Calculated properties

According to PBEsol ΔSCF on r2SCAN+rVV10 geometries, a surface Mo atom (bonded to 10 Mo, and to O and Si of the adsorbate; 0.1 Å above the adsorbate-free surface's top heavy atom) beside intact adsorbed Si(OEt)4 on clean Mo(110) (coverage 0.89 × 10¹⁴ cm⁻²) (remark: its lab check passed, but had no case like this; partly dissociated, with a bond stretched by over 18%) has a core-level Mo 3d5/2 binding energy (from the Fermi level, calibrated to one measured line) of 227.78 eV and a core-level Mo 3d5/2 binding-energy shift (relative to the substrate's own line) of -0.12 eV.
According to LAK ΔSCF on r2SCAN geometries, a Mo atom (bonded to 2 O at 2.06 to 2.34 Å and 9 Mo at 2.58 to 3.23 Å; in the electrode's outer plane) in a stack of amorphous Al2O3 between Mo(110) electrodes with 6.2 more O per nm² (remark: atoms' shifts narrowly missed their lab check; one small model of the interface; the stack has a lower, rebuilt form) has a core-level Mo 3d5/2 binding energy (from the Fermi level, calibrated to one measured line) of 228.15 eV and a core-level Mo 3d binding-energy shift (relative to the mean line inside the electrode) of 0.04 eV.